HIrS2 (P3m1) by TASK → hole mass (harmonic mean over directions) 0.873 m_e
K2CuF2Br2 (C2/m) by r2SCAN+rVV10 (remark: doubtful) → hole mass (harmonic mean over directions) 1.474 m_e
Y3CuO6 (P-1) by MGGAC (remark: doubtful) → hole mass (harmonic mean over directions) 1.406 m_e
Na2HgSnS4 (I-4) by DFT (PBEsol) → hole mass (harmonic mean over directions) 0.649 m_e, shear modulus (Hill average) 7.78 GPa, Young's modulus (Hill average) 21.45 GPa, elastic constant C11 49.69 GPa, elastic constant C12 28.60 GPa, elastic constant C13 28.77 GPa
Ba2CaS3 (Immm) by DFT (r2SCAN) → hole mass (harmonic mean over directions) 0.619 m_e
PbSb2O6-type CaSb2O6 (P-31m), -1.5% biaxial strain in the (0001) plane by DFT (PBEsol) (remark: doubtful) → hole mass (harmonic mean over directions) 3.369 m_e
Ga2AlSbAs2 (Cm) by DFT (r2SCAN) → hole mass (harmonic mean over directions) 0.148 m_e, shear modulus (Hill average) 41.61 GPa, Young's modulus (Hill average) 103.2 GPa, Poisson's ratio (Hill average) 0.240, Vickers hardness (empirical estimate) 6.283 GPa
Li3AuSe2 (R-3c) by PBEsol+D3(BJ) → hole mass (harmonic mean over directions) 0.556 m_e